Computed values

According to r²SCAN+rVV10, LaAcN₂ (Pmn2₁) has a theoretical density of 8.21 g/cm^3, an E_compound − E_competing phases of 1 meV atom⁻¹ and an atomisation energy per atom of 5.89 eV atom⁻¹.
At the r²SCAN level, Ti₇Mo₂C₆Sb₂ (C2/m) shows a mean atomic volume of 13 Å^3/atom.